We ran HSE06 on an As dopant on an O site in monoclinic HfO2 (charge-state-specific ground-state geometry) (remark: not checked against measurements) and found that its relaxation volume (charge +1, Fermi level at the valence band top) is 9.0 Å³, its relaxation volume (charge +1, Fermi level at the conduction band bottom) is 9.1 Å³, its slope of the formation energy with tensile biaxial strain in the (001) plane (charge +1, Fermi level at the valence band top) is -302 meV/% and its slope of the formation energy with tensile strain under uniaxial stress along [100] (charge +1, Fermi level at the valence band top) is -61 meV/%.

We ran r2SCAN on one H atom captured by the C monovacancy in AlCTi2 (P6_3/mmc) (hydrogen with 6 Ti in its first coordination shell) (remark: rough, from a coarse k-mesh) and found that its relaxation volume is -3.6 Å³.

When a substitutional Cd atom in body-centered cubic Nb is calculated with PBEsol (remark: this method missed its lab check), the relaxation volume is 1.7 Å³.

When a C dopant on an O site in low quartz (O2Si) (charge-state-specific ground-state geometry) is calculated with HSE06 (remark: not checked against measurements), the relaxation volume (charge 0) is 12.8 Å³.

When interstitial Ag in β-Si3N4 (P63/m) (in the lowest form on its migration path) is calculated with PBEsol (remark: not checked against measurements), the relaxation volume (charge 0) is 4.5 Å³.

When O in an interstitial position in 4H-CSi (P6_3mc) (charge-state-specific ground-state geometry) is calculated with HSE06 (remark: not checked against measurements), the relaxation volume (charge -2, Fermi level at the valence band top) is 10.1 Å³, the relaxation volume (charge -2, Fermi level at the conduction band bottom) is 9.4 Å³, the slope of the formation energy with tensile biaxial strain in the (001) plane (charge -2, Fermi level at the valence band top) is -177 meV/% and the slope of the formation energy with tensile strain under uniaxial stress along [100] (charge -2, Fermi level at the valence band top) is -70 meV/%.

We ran r2SCAN on a Te dopant on an O site in monoclinic O2Zr (P2_1/c) (charge-state-specific ground-state geometry) (remark: not checked against measurements) and found that its relaxation volume (charge -1, Fermi level at the valence band top) is 14.5 Å³ and its relaxation volume (charge -1, Fermi level at the conduction band bottom) is 14.4 Å³.

When Ga substituting for Al at the (111) antiphase boundary in Al3Sc (Pm-3m) (fault vector 1/2[1-10]) is calculated with r²SCAN (VASP), the relaxation volume (far from the fault) is -0.8 Å³.